First-principles data

| Compound | Space group | Method | S-wave velocity of the polycrystalline material [km s⁻¹] | ΘD (elastic) [K] | measured |
|---|---|---|---|---|---|
| TiAl2 | I4/mmm, tetragonal | PBE | 3.117 | 411.7 | - |
| ZrW | Cmmm, orthorhombic | r²SCAN | 1.961 | 249.2 | - |
| B2NP | P-4m2, tetragonal | LDA | 8.248 | 1323 | - |
| GaAl2P3 | I-4m2 | r²SCAN | 4.208 | 509.4 | - |
| Zn4SeTe3 | Pm, monoclinic | PBEsol | 2.077 | 231.8 | - |
| GaAlN2 | Pmn2_1, orthorhombic | r²SCAN | 5.085 | 758.4 | - |
| MgSe2O5 | C2/c | PBEsol | 2.745 | 382.9 | - |
| zinc-blende InN | - | PBEsol | 2.764 | 370.0 | InN (P63mc): Debye temperature 660 K (298 K) |